Computed values

Within HSE06, a beryllium-for-copper substitution (Be<sub>Cu</sub>) in cuprite copper(I) oxide is found to have a closest beryllium–oxygen distance, charge state +1 of 1.49 Å, an off-center distance of the Be dopant, charge state +1 of 0.37 Å, a closest beryllium–oxygen distance, charge state 0 of 1.52 Å, an off-center distance of the Be dopant, charge state 0 of 0.45 Å, a closest beryllium–oxygen distance, charge state -1 of 1.52 Å and an off-center distance of the Be dopant, charge state -1 of 0.48 Å.
Within DD-RSH-CAM, a beryllium-for-gallium substitution (Be<sub>Ga</sub>) in indium gallium zinc oxide (ZnInGaO<sub>4</sub>) (R3m, no. 160) is found to have a closest beryllium–oxygen distance, charge state +1 of 1.62 Å, an off-center distance of the Be dopant, charge state +1 of 0.40 Å, a closest beryllium–oxygen distance, charge state 0 of 1.60 Å, an off-center distance of the Be dopant, charge state 0 of 0.42 Å, a closest beryllium–oxygen distance, charge state -1 of 1.61 Å and an off-center distance of the Be dopant, charge state -1 of 0.39 Å.